formula, symmetry, system, functional, remark, E_form [eV], experimental value
ScInAl2O6, "R3, rhombohedral", "Va_In^{0} center, 40-atom simulation cell, with respect to the elemental phases", PBEsol, -, 8.21, -
Nb2W2S5Se3, "P3m1, trigonal", "Va_S^{0} center (site 5 of 5), 36-atom simulation cell, with respect to the elemental phases", PBE+D3(BJ), -, 3.84, -
orthorhombic LaTaO4, -, "H_i^{0} center, 24-atom simulation cell, with respect to the elemental phases", PBE, doubtful: it includes the strain energy of another functional's geometry, 1.88, -
Cd3Hg3SSe5, "P3m1, trigonal", "S_Se^{0} center (site 1 of 5), 36-atom simulation cell, with respect to the elemental phases", PET-OMat-S (machine-learned potential), -, 0.10, -
TaNbWP3, "P3m1, trigonal", "P_W^{0} center, 24-atom simulation cell, with respect to the elemental phases", PET-OMAD-S (machine-learned potential), -, 2.76, -
stannite Cu2CdSnS4, -, "Sn_i^{0} center, 32-atom simulation cell, with respect to the elemental phases", MACE-MPA-0+D3(BJ) (machine-learned potential), -, 2.12, -
HfTi3N4, "P4/mmm, tetragonal", "Va_Ti^{0} center (site 1 of 2), 32-atom simulation cell, with respect to the elemental phases", PET-OMat-S (machine-learned potential), -, 2.81, -
TaTi3Si4, Pmmm, "neutral Si vacancy (site 1 of 2), 32-atom cell, from the pure elements", MACE-MPA-0 (machine-learned potential), -, 1.65, -
fluorite-type NiSi2, -, "Ni_Si^{0} center, in the nickel-rich limit, using a cell of 24 atoms", PBEsol, doubtful: it includes the strain energy of another functional's geometry, -0.73, -
CrB-type TaB, -, "Va_B^{0} center, in the tantalum-rich limit, using a cell of 28 atoms", SevenNet-0 (machine-learned potential), -, 0.32, -
WMoSe4, "P-6m2, hexagonal", "Cu_i^{0} center, 24-atom simulation cell, with respect to the elemental phases", PET-OMat-S+D3(BJ) (machine-learned potential), -, 1.53, -
GeSi2O6, "C2, monoclinic", "Va_Ge^{0} center, 36-atom simulation cell, with respect to the elemental phases", PBEsol, -, 12.96, -
Ti7NiSi8, Cm, "neutral Ti vacancy (site 4 of 5), 32-atom cell, from the pure elements", PBE, -, 2.99, -
GeSi5N8, Pm, "neutral N vacancy (site 7 of 8), 28-atom cell, from the pure elements", rVV10, doubtful: it includes the strain energy of another functional's geometry, 2.88, -
hcp Ag, P63/mmc, "neutral Ag vacancy, 36-atom cell, from the pure elements", SCC-DFTB (tight binding), -, 1.30, Ag (Fm-3m): vacancy formation energy 1.09 eV (length and x-ray expansion)
Ga3AlAs2Bi2, "P3m1, trigonal", "Ga_Al^{0} center, 32-atom simulation cell, with respect to the elemental phases", PBEsol+D3, doubtful: it includes the strain energy of another functional's geometry, 0.15, -